MoN2F4 (P-1), +1.6% uniaxial strain parallel to [100] by HSE06 hybrid DFT -> calculated band gap 2.18 eV
GeSiC2 (R3m), pressurized to 10 GPa by HSE06 hybrid DFT -> calculated band gap 1.02 eV